First-principles data

## InGaZnO4 in a low-density amorphous state at 5.24 g/cm³, O atom (neighbours Ga at 1.89 Å (which has 4 O), Ga at 1.94 Å (4 O), Zn at 2.03 Å (4 O), Zn at 2.10 Å (5 O)), pristine, quenched model 2, 1 eV broadening, energies calibrated against the measured ZnO peak
LAK with a full core hole on r2SCAN geometries results
remark: such values missed their lab check; a learned potential made the glass
onset of the O K-edge absorption (where the cross-section reaches 0.25 Mb): 533.19 eV
centroid of the O K-edge absorption (over 528 to 548 eV): 538.65 eV
peak energy of the O K-edge absorption (1st of 2 peaks): 535.8 eV
peak energy of the O K-edge absorption (2nd of 2 peaks): 545.2 eV